DFT results

Compound; Symmetry; System; Method; Remark; Result
gaseous TaHCl2; -; name: dichlorohydridotantalum; ωB97X-D3(BJ); -; "Ta Hirshfeld charge 0.44 e; H Hirshfeld charge -0.14 e; Hirshfeld charge q(Cl) per atom -0.15 e; spin population (Hirshfeld) of the tantalum atom 1.91; spin population (Hirshfeld) of the hydrogen atom 0.03; per-atom Cl Hirshfeld spin population 0.03"
wet-etch reaction in which aqueous OH⁻ breaks the Si-Si bond of silicon modeled as a SiH2(OH)-SiH2OH cluster; -; with 3 extra explicit water molecules and 1 M etchant, via an associative route; PBE0-D3(BJ)/SMD//B3LYP-D4; this method missed its lab check; "Gibbs free energy barrier at 25 °C (largest rise from the reactants or any preceding minimum) 55.8 kJ/mol; common logarithm of the transition-state theory (TST) rate per bond per second in 1 molar etchant at 25 °C 3.0"
elementary step CH2ICO* + O* → CHICO* + OH* on Ru(0001); -; -; harmonic transition-state theory on RPBE//rev-vdW-DF2; "the barrier may be too low, as DFT didn't follow the whole path; a reactant or product has no intact minimum"; log10 kb (s⁻¹ per site, unit coverages) at 300 °C 2.3
BO dissociation step (BO* → B* + O*) on PtSi(011) with Si termination in the b < a < c setting; -; -; harmonic transition-state theory on optB88-vdW//rev-vdW-DF2; "the same calculation in rev-vdW-DF2 missed its lab check on barriers; the surface itself rearranges"; log10 kb (s⁻¹ per site, unit coverages) at 300 °C 6.0
amorphous Al2O3 with 7.2 OH per nm²; -; SiCl4 adsorbed, 1.11 nm² cell; transition-state theory on r2SCAN+rVV10; "not checked against measurements; includes a surface proton's move; one patch of a glass that a learned potential made; the slab has a lower form"; "Arrhenius activation energy of molecular desorption at 250 °C 0.76 eV; log10 of the pre-exponential factor for molecular desorption in s⁻¹ at 250 °C 16.9; log10 of the molecular desorption rate constant in s⁻¹ at 150 °C 7.8; log10 of the molecular desorption rate constant in s⁻¹ at 250 °C 9.6; log10 of the molecular desorption rate constant in s⁻¹ at 350 °C 10.7; log10 of the molecular desorption rate constant in s⁻¹ at 450 °C 11.6"
gaseous PO(OMe); -; name: methoxooxophosphorus; ωB97M-V//ωB97X-D3(BJ); not checked against measurements; "ionization energy without geometry relaxation 10.82 eV; adiabatic ionization energy (AIE) 10.52 eV; adiabatic electron affinity Eea 0.20 eV; anion vertical detachment energy 0.65 eV"
C; Fd-3m, #227; (111)[11-2] shear at a constant hydrostatic pressure of 8 GPa, other stress components relaxed, stress and strain relative to the hydrostatic state; r²SCAN; -; "bond length d of the most stretched C–C pair at a shear strain of 33.2% 1.682 Å; bond length d of the most stretched C–C pair at a shear strain of 34.1% 1.711 Å"
hydroxylated monoclinic ZrO2 (-111) slab, 4.5 bridging OH per nm², 3.0 OH per nm² replaced by F; -; 1.33 nm^2 surface supercell; HSE06//r2SCAN+rVV10; -; "VBM of the upper half of the slab vs. vacuum -7.73 eV; local LUMO energy in the slab's upper half (vacuum level as zero) -2.13 eV"